r2SCAN+rVV10//rev-vdW-DF2 predicts that the reaction AlO* → Al* + O* on Ru(0001) (remark: this method puts whole depositions too far uphill) has a reaction energy with each species adsorbed separately of -0.26 eV. LAK on r2SCAN geometries gives an O atom (bonded to 4 Zn; 2.91 Å from the defect) at an O vacancy holding two H (charge +2; as one H on metal and a hydroxyl; the missing O was bonded to 4 Zn; nearest metals Zn at 2.1 Å, Zn at 2.2 Å, Zn at 2.3 Å, Zn at 2.8 Å and Zn at 3.7 Å) in a-GaZnO (Ga:Zn = 1:5) (remark: such values missed their lab check; a learned potential made the glass) a ¹⁷O quadrupole coupling C_Q (eQV_zz/h) of 3.06 MHz. scalar-relativistic r2SCAN predicts that a pair of neutral Ar and Zr atoms in vacuum (lowest-energy state found, separate α and β spatial orbitals) has a S² expectation value at an internuclear distance of 0.6 Å of 2.00, a S² expectation value at an internuclear distance of 0.7 Å of 2.00, a S² expectation value at an internuclear distance of 0.8 Å of 2.01, a S² expectation value at an internuclear distance of 0.9 Å of 2.01, a S² expectation value at an internuclear distance of 1 Å of 2.00 and a S² expectation value at an internuclear distance of 1.1 Å of 6.01. DD-r2SCAN gives a vacancy of Al next to a vacancy of As in zinc-blende AlAs [F-43m] (in its lowest form at each charge) (remark: not checked against measurements) a P<sub>min</sub> (q = +1, E<sub>F</sub> at VBM), lowest principal value of the elastic dipole tensor P<sub>ij</sub> (P > 0 for expansion) of -0.9 eV, an elastic dipole tensor, middle principal component, q = +1, E<sub>F</sub> at VBM, positive if the defect expands the lattice of 0.9 eV and a highest elastic dipole principal value for the defect with charge +1, Fermi level at the top of the valence band (expansion positive) of 4.8 eV.